DFT results

crystal; case; method; remark; calculated mean energy of the second-lowest majority-spin Nb d level in the gap (above the valence band edge) [eV]; calculated bottom of the second-lowest majority-spin Nb d level in the gap (above the valence band edge) [eV]; calculated top of the second-lowest majority-spin Nb d level in the gap (above the valence band edge) [eV]; filling of the second-lowest majority-spin Nb d level in the gap [%]; share on Nb of the second-lowest majority-spin Nb d level in the gap [%]
HfS₂ (P-3m1) with 11.1% of the Hf sites occupied by Nb (1.7×10²¹ cm⁻³); layered bulk, neutral dopants in a periodic supercell, undoped r2SCAN+rVV10 lattice parameters, without SOC; LAK on r2SCAN+rVV10 geometries; "not checked against measurements; its carriers are neither clearly free nor bound"; 1.48; 1.25; 1.54; 0.0; 60